biaxially strained (+3.0%) clean Si(001)-(2×1), reaction Pb (adatom) + Si (top layer) → Pb (top layer) + Si (adatom) (incorporation of an adatom), in-plane supercell area 2.51 nm²; r²SCAN+rVV10; average bond length between the Pb adatom and the host atoms 2.92 Å; ⟨r⟩ of the Pb–host bonds with Pb embedded in the topmost layer 2.80 Å